| Crystal | Symmetry | Method | Result |
|---|---|---|---|
| Co₉Cr₂Fe | #123 | DFT (r2SCAN) | absorption of a small sphere in water (400 to 700 nm) 10 μm²/μm³; absorption of a small sphere in water (700 to 1350 nm) 3.1 μm²/μm³ |
| LiS₄TaTl₂ | #5 | r²SCAN+rVV10 | electron density of states mass 1.8 m_e; effective density of conduction states at 300 K 5.9e+19 per cm³; distance to the next conduction band 0.33 eV; hole mass 0.81 m_e; hole density of states mass 0.85 m_e; effective density of valence states at 300 K 2e+19 per cm³ |